DFT results

formula  symmetry  case  theory  remark  result  experimental value
c-CH(SiI3)CHCHCHCH adsorbed on TiSi(210) with Si termination (cell axes b < c < a)  -  -  r2SCAN+rVV10//rev-vdW-DF2  the same calculation in rev-vdW-DF2 missed its lab check  adsorption energy (negative if bound) -2.06 eV; formation energy (against HI(g), SiH4(g), CH4(g) and H2(g)) 2.44 eV  -
alpha-quartz silicon dioxide  No. 154  H(i)-H(i) associate, total magnetic moment 1 μB for q = -1 and 0 μB for q = -2  DD-r2SCAN  one charge is never the lowest (negative U); the pair isn't bound at some charges; one vibration describes it poorly; such values missed their lab check  Huang Rhys factor (charge -1, from the geometry of charge -2) 75; effective phonon energy (charge -1, along the -1/-2 configuration coordinate) 34 meV; Huang Rhys factor (charge -2, from the geometry of charge -1) 47; effective phonon energy (charge -2, along the -1/-2 configuration coordinate) 52 meV; emission width at 0 K (hole capture at charge -2) 0.65 eV  -
klockmannite copper monoselenide  No. 194  crystal structure from r2SCAN  LAK + Boltzmann transport with a constant mean free path  not checked against measurements  transverse orbital magnetoresistance Δρ/ρ (averaged over three axes, with field times mean free path at 100 T nm) 0.98 %; transverse orbital magnetoresistance Δρ/ρ (averaged over three axes, with field times mean free path at 1000 T nm) 32 %; longitudinal orbital magnetoresistance Δρ/ρ (averaged over three axes, with field times mean free path at 100 T nm) 0.43 %; longitudinal orbital magnetoresistance Δρ/ρ (averaged over three axes, with field times mean free path at 1000 T nm) 4.8 %  -
interstitial H in amorphous InGaZnO4 of low density (4.75 g/cm³)  -  168-atom sample no. 3  DD-PBE0 + transition-state theory with r2SCAN prefactors  a learned potential made the glass; the activation energy is too high, to judge by measurements  activation energy of the defect's diffusivity (charge +1, 100 to 400 °C) 1.67 eV; log10 of the diffusivity's Arrhenius prefactor in cm²/s (charge +1, 100 to 400 °C) -1.6  -
CHOH on O/Mo(110) at an O precoverage of 6.2 atoms/nm²  -  surface cell area 1.12 nm²  RPBE//rev-vdW-DF2  the same calculation in rev-vdW-DF2 missed its lab check on clean surfaces  formation energy (against CH4(g), H2O(g) and H2(g)) 2.21 eV  -
gaseous BCl2(NEt2)  -  name: dichloro(diethylamino)borane  binary-encounter-Bethe (BEB) theory on Hartree-Fock orbitals with an ωB97M-V threshold  not checked against measurements  peak total electron-impact ionization cross section 19.9 Å²; electron energy at the peak of the ionization cross section 76 eV  -
the reaction AlHBr* → AlH* + Br* on Al-terminated Al3Ti(110)  -  -  rev-vdW-DF2  -  Al-Br distance in the transition state (breaking bond) 3.17 Å; magnitude of the transition state's imaginary frequency (rigid slab) 44 cm-1; net Bader charge on the adsorbate in the transition state -0.81 e; zero-point correction to the forward barrier -0.03 eV  -
Al  Fm-3m  (111) surface, unreconstructed  LDA on rescaled PBEsol geometries  not checked against measurements  surface energy 0.98 J/m2  Al (Fm-3m): mean surface energy 1.1 J/m² (300 K, approximate)
the aqueous cleavage of the Si-N bond of Si(NH2)2F-NHSiH3 (a cluster model of silicon nitride) by HF2⁻ with NH4⁺  -  3 further explicit waters, etchant at 1 mol/L, its parts already together, associative path  ωB97M-V/SMD//B3LYP-D4  this method missed its lab check  Gibbs energy of the product complex relative to the separated reactants (25 °C) -105.9 kJ/mol  -
2H-molybdenum(IV) sulfide  -  Cl(S)  DD-RSH-CAM  a charge may not be stable; this method missed its lab check  lowest stable charge -1 e  -
hexagonal gallium(III) nitride (GaN)  No. 186  gallium recoil atom, 192-atom wurtzite supercell at 0 K, primary knock-on atom bound to 4 N, driven away from one of them approx. 3° off that bond line, 67° from aiming at a bonded neighbour, inclined 72° to the c axis, launch line offset 1.3 Å from the Ga atom 4.3 Å ahead  r2SCAN molecular dynamics  not checked against measurements; from the kinematics of one head-on collision with a free atom  minimum H ion energy to give the threshold recoil (for any lasting damage) 422 eV; minimum He ion energy to give the threshold recoil (for any lasting damage) 115 eV; minimum B ion energy to give the threshold recoil (for any lasting damage) 51.0 eV; minimum F ion energy to give the threshold recoil (for any lasting damage) 35.2 eV; minimum Ar ion energy to give the threshold recoil (for any lasting damage) 25.6 eV; minimum As ion energy to give the threshold recoil (for any lasting damage) 23.7 eV  -
reaction Ir(CH2CHCH2)3(g) + 3/2 H2(g) → Ir(s) + 3 CH3CHCH2(g)  -  -  ωB97M(2) with measured sublimation enthalpies  the same calculation in ωB97M-V missed its lab check  reaction enthalpy at 298 K -1.24 eV  -
hexagonal carborundum (SiC)  No. 186  substitutional Pb on the Si site at the (4,2) single Shockley stacking fault on the (0001) plane, 6H polytype, Zhdanov stacking sequence running towards the silicon face, in the 0 charge state  PBEsol on r2SCAN geometries  not checked against measurements  segregation energy (on the site nearest the fault plane, negative if bound) 0.052 eV; segregation energy (on the lowest site near the fault, negative if bound) -0.001 eV  -
gaseous SiF2(NEt2)  -  name: (diethylamido)difluorosilicon  ωB97X-D3(BJ)  -  Hirshfeld charge on the Si atom 0.41 e; Hirshfeld charge on each F atom -0.20 e; Hirshfeld charge on the diethylamido ligand -0.01 e; Hirshfeld spin population on the Si atom 0.70; Hirshfeld spin population on each F atom 0.06; Hirshfeld spin population on the diethylamido ligand 0.16  -
alpha-Al2O3  R-3c  Cu on Al's site  DD-RSH-CAM  less sure for a partly filled d or f shell; the host's gap may be too wide; this method missed its lab check  transition level above valence band (+1/0) 1.49 eV; transition level below conduction band (+1/0) 8.49 eV; transition level above valence band (0/-1) 3.32 eV; transition level below conduction band (0/-1) 6.66 eV; transition level above valence band (-1/-2) 7.31 eV; transition level below conduction band (-1/-2) 2.67 eV  -
aluminium antimonide (AlSb)  -  Ru(i)  DD-RSH-CAM  a lower state may be missing; a charge may not be stable; this method missed its lab check  lowest stable charge -2 e  -
aqueous SiH(GeH3)(SiH3)-GeH3 + HF2⁻ reaction (Si–Ge cleavage, SiGe cluster model)  -  3 additional explicit H₂O, etchant at 1 mol L⁻¹, associative reaction path  ωB97M-V/SMD//B3LYP-D4  this method missed its lab check; ωB97M-V's barriers for Ge and SiGe are far above those from measured etch rates  Gibbs energy barrier at 25 °C (largest rise from the reactants or any minimum reached first) 95.0 kJ/mol; log10 of the Eyring rate per bond in s⁻¹ (25 °C, 1 mol/L of etchant) -3.8; log10 of the second-order Eyring rate constant per bond in L mol⁻¹ s⁻¹ (25 °C, dilute limit) -3.8  -
a-TiO2 with an OH site density of 4.1 sites/nm²  -  reaction O-H* + Ru(EtCp)2 → O-Ru(EtCp)* + EtCpH (Ru(EtCp)2 = bis(ethylcyclopentadienyl)ruthenium) at a full inhibitor layer of butanethiol (bound by BuSH + OH* → C4H9S* + H2O; 2.7 per nm²), less one molecule per cell,, 1.46 nm² supercell  r2SCAN+rVV10  one patch of a glass that a learned potential made  Bader charge of the reacting H atom at the transition state 0.52 e; Bader charge of the reacting Ru atom at the transition state 0.78 e; Bader charge of the reacting C atom at the transition state -0.18 e  -
the gas-phase ion-pair formation e⁻ + ZnCl(acac) → ZnCl⁻ + acac⁺ (rearranged) + e⁻  -  acac: acetylacetonato  ωB97M-V//ωB97X-D3(BJ)  not checked against measurements  thermochemical threshold energy at 0 K 10.26 eV  -
CH2C(O)CHC(CH2)O* → CH2C(O)CHC(CH)O* + H* on Ru(0001) precovered with 3.9 O/nm²  -  surface cell area 1.02 nm²  RPBE//rev-vdW-DF2  the layer rearranges into a higher form than its reference, and a lower one may exist  activation barrier from the adsorbed reactant 1.42 eV; reverse activation barrier from the separately adsorbed products 0.27 eV; energy of the transition state less that on the clean surface, both relative to the gas 0.87 eV  -
baddeleyite-type hafnium dioxide  -  H(i), defect charge +1, C1 point symmetry  PBEsol at r2SCAN's lattice  -  bond length H-O (at the defect) 0.999 Å; distance H···O (to the nearest acceptor that the defect's H faces) 1.857 Å  -
gas-phase reaction MoCl5 + cyclo[NHSiH2NHSiH2] → Mo(cyclo[NSiH2NHSiH2])Cl4 + HCl  -  second reactant: a molecular model of a silazane ring of two Si; surface modeled: silicon nitride  ωB97M-V//ωB97X-D3(BJ)  not checked against measurements; a structure keeps a stray imaginary mode  reaction enthalpy at 298 K -55.8 kJ/mol; Gibbs energy of reaction at 100 °C and 1 bar -44.6 kJ/mol; Gibbs energy of reaction at 200 °C and 1 bar -41.0 kJ/mol; Gibbs energy of reaction at 300 °C and 1 bar -37.4 kJ/mol; Gibbs energy of reaction at 400 °C and 1 bar -33.8 kJ/mol  -
amorphous Si3N4 with 4.3×10¹⁴ cm⁻² NH2 and 4.3×10¹⁴ cm⁻² NH  -  reaction N-H* + SiHCl3 → N-SiHCl2* + HCl, 1.16 nm² supercell  HSE06-D3(BJ)//r2SCAN+rVV10  not checked against measurements; its edge-sharing tetrahedra may be unusually reactive; one patch of a glass that a learned potential made; the adsorbed by-product has given its proton to another atom; the slab has a lower form  reaction energy (from the separated reactants to the adsorbed products) -1.18 eV; desorption energy of the gaseous product 0.90 eV  -
solid-state Nb2Cl10  -  molecular crystal in the C2/m structure, primitive cell of 3 formula units  PBE0-D4//rev-vdW-DF2  the same calculation in rev-vdW-DF2 missed its lab check on differences between like compounds; melting and decomposition are ignored  log10 of the vapor pressure in Pa (0 °C) 1.3; log10 of the vapor pressure in Pa (25 °C) 2.5; log10 of the vapor pressure in Pa (50 °C) 3.4; log10 of the vapor pressure in Pa (100 °C) 4.9; sublimation temperature at a vapor pressure of 1 Torr 290 K  -
Hf(NH3)Cl2 on the mixed hafnium/nitrogen-terminated HfN (100) surface  -  -  rev-vdW-DF2  the program warned about an electronic state  shortest bond from adsorbate Hf to surface N 2.15 Å; shortest bond from adsorbate Hf to surface Hf 3.15 Å; shortest bond from adsorbate Cl to surface Hf 2.63 Å; Hf-Cl bond length within the adsorbate 2.50 Å; Hf-N bond length within the adsorbate 2.39 Å; longest N-H bond length within the adsorbate 1.03 Å  -
SiH2(NEt2)2 adsorbed on Si(111), with one CH3 on each top Si atom  -  adsorbed as the whole molecule, 0.65 per square nanometre  r2SCAN+rVV10  -  net Bader charge on the adsorbate -0.01 e; vacuum level shift on adsorption 0.23 eV  -
the gas-phase oxidative addition Ru(dmbd)(CO)2 + NH3 → RuH(dmbd)(NH2)(CO)2  -  dmbd: 2,3-dimethylbutadiene  ωB97M-V//ωB97X-D3(BJ)  -  Eckart tunneling factor at the highest transition state (100 °C) 1.7; Eckart tunneling factor at the highest transition state (200 °C) 1.4; Eckart tunneling factor at the highest transition state (300 °C) 1.2; Eckart tunneling factor at the highest transition state (400 °C) 1.2  -
organosilica glass (SiCOH) with Si:CH3 = 3:2 (model composition Si27C18O45H54)  -  one Cl2 molecule, bottleneck geometry for a single cell: centre to nearest atom of the empty glass 1.81 Å, shortest guest–glass separation Cl···H 2.61 Å  transition-state theory on r2SCAN+rVV10  not checked against measurements; the glass is a bond-switching model; may hold only below about 10^5 Pa; for the intact gas, which may also react with the glass; a lower path may be missing; the top is approximate, as no saddle converged; uncertain by an order of magnitude or more; a real film may be far more permeable  log10 of the permeability in mol/(m s Pa) (that cell's, dilute gas, 25 °C) -27.2  -
WBr5 adsorbed on W(110)  -  -  rev-vdW-DF2  some starts fell apart, so it may be short-lived  zero-point energy change on adsorption 0.01 eV; net Bader charge on the adsorbate -1.43 e; work function change on adsorption (one adsorbate per 1.14 nm²) 0.24 eV; highest harmonic wavenumber of the adsorbate 209 cm-1  -
gas-phase dissociation Ga(CH2tBu)Cl2⁺ → GaCl2 + CH2tBu⁺ (rearranged)  -  -  ωB97M-V//ωB97X-D3(BJ)  not checked against measurements  dissociation energy at 0 K 0.05 eV  -
SiF4 on clean Pt(111)  -  adsorbed as the whole molecule, 0.94 per square nanometre  r2SCAN+rVV10  -  shortest nonbonded distance from adsorbate F to surface Pt 3.11 Å; largest change in Si-F bond length on adsorption 0.003 Å  -
rutile TiO2 with 2 Ti replaced by Mg and 4 by Ta in a supercell of 12 formula units  -  lowest arrangement found, stress-free, space group Cmmm, the ideal rutile cell's axes a ≤ b, single domain at 0 K and fixed strain  r2SCAN+rVV10 with PBEsol's Born charges and ε∞  this method missed its lab check; undoped rutile TiO2 comes out much too soft  permittivity between fields of ±1 MV/cm (along b) 108; polarization induced by 1 MV/cm (along b) 9.48 μC/cm²; energy density stored at 1 MV/cm (along b) 4.38 J/cm³  -